First-principles data

Ir1 Ru6 (No. 164), (10-10) plane strained biaxially by +1.6% | r2SCAN | atomic volume 14 A^3/atom
Mg1 O2 Zn1 (No. 122) | LDA | atomic volume 12 A^3/atom
WS₃ (tungsten trisulphide) (No. 221) | GFN1-xTB (tight binding) | atomic volume 25 A^3/atom
Ge3 Hf3 N8 (No. 174) | PBE | atomic volume 15 A^3/atom